First-principles data

According to r2SCAN+rVV10, an F atom (bonded to Hf of the surface; accepting an H bond from O) of reacted NF3 (split into FN (on O) and 2 × F (on Hf)) on hydroxylated monoclinic HfO₂(1̄11) surface (2.3 terminal OH/nm², 2.3 bridging OH/nm²) (coverage 0.76 per nm²) (remark: other products may be lower) has a distance from adsorbate F to the bonded surface Hf atom of 1.97 Å, a H···acceptor distance of the hydrogen bond accepted from O of 2.01 Å and a height above the topmost non-hydrogen atom of the adsorbate-free surface of 0.2 Å.
According to a collision-limit estimate on PBE0-D3(BJ), the gas-phase reaction SiH2I2 → SiHI2 + H (remark: not checked against measurements) has a log10 k∞ (s⁻¹), upper bound, 200 °C of -20.7, a log10 k∞ (s⁻¹), upper bound, 300 °C of -14.1 and a log10 k∞ (s⁻¹), upper bound, 400 °C of -9.4.
According to ωB97X-D3(BJ), gaseous InEt(hmds)⁺ (singlet, cation of: (bis(trimethylsilyl)amido)(ethyl)indium) has a net atomic charge of indium in the Hirshfeld scheme of 0.79 e, an ethyl ligand charge (Hirshfeld) of 0.06 e and a Hirshfeld charge on the bis(trimethylsilyl)amido ligand of 0.16 e.
According to HSE06 on r2SCAN geometries, an O atom (bonded to 3 Ga at 1.85 to 1.89 Å) in amorphous Ga-Zn mixed oxide with a molar Ga-to-Zn ratio of 5:1 (defect-free, quenched sample 1) (remark: such values missed their lab check; a learned potential made the glass) has a nuclear quadrupole coupling constant C_Q of ¹⁷O of 5.62 MHz.
At the scalar-relativistic r2SCAN level, a free pair of neutral helium and rhenium atoms (lowest electronic state found, relative to the separate atoms) (remark: not checked against measurements) shows an interaction energy at a separation of 0.1 Å of 9246.4 eV, an interaction energy at a separation of 0.125 Å of 6319.8 eV, an interaction energy at a separation of 0.15 Å of 4515.1 eV, an interaction energy at a separation of 0.2 Å of 2501.7 eV, an interaction energy at a separation of 0.25 Å of 1518.6 eV and an interaction energy at a separation of 0.3 Å of 992.5 eV.
At the RPBE level, P on Ni's site in Ni [Fm-3m] (remark: this method missed its lab check) shows a ΔEf at a hydrostatic volume change ΔV/V0 = -1.5% of -21 meV, a ΔEf at a hydrostatic volume change ΔV/V0 = +1.5% of 20 meV, a change in defect formation energy at -2% biaxial strain in the (111) plane of -55 meV, a change in defect formation energy at +2% biaxial strain in the (111) plane of 22 meV, a formation energy relative to the unstrained crystal at -1% strain under [100] uniaxial stress of -6 meV and a formation energy relative to the unstrained crystal at +1% strain under [100] uniaxial stress of 1 meV.
At the harmonic transition-state theory on r2SCAN+rVV10//rev-vdW-DF2 level, the Langmuir–Hinshelwood step cyclo[C(CHCH₂)CHCHCHCHCH](a) + O(a) → cyclo[C(CHCH)CHCHCHCHCH](a) + OH(a) over Mo(110) (remark: the same calculation in rev-vdW-DF2 missed its lab check on barriers) shows a log10(kf/s⁻¹) at 200 °C, per site at unit coverages of -1.1, a log10(kf/s⁻¹) at 300 °C, per site at unit coverages of 1.4, a log10(kf/s⁻¹) at 400 °C, per site at unit coverages of 3.1 and a log10 of the reverse rate constant in s⁻¹ at 300 °C, per site at unit coverages of 8.3.
According to rev-vdW-DF2//r2SCAN+rVV10, the reaction [C8H10N]* + Ru(EtCp)2 → EtCp* + [C8H10N]Ru(EtCp)* (Ru(EtCp)2 = bis(ethylcyclopentadienyl)ruthenium) at a full inhibitor layer of N,N-dimethylaniline (bound by PhNMe2 → C8H10N* + ½ H2; 2.2 per nm²) on bare TiN(100) slab (1.78 nm² cell) (remark: not checked against measurements; from a constrained structure, not a true saddle; its electronic state is in doubt) has a reaction barrier from the adsorbed state of 7.02 eV.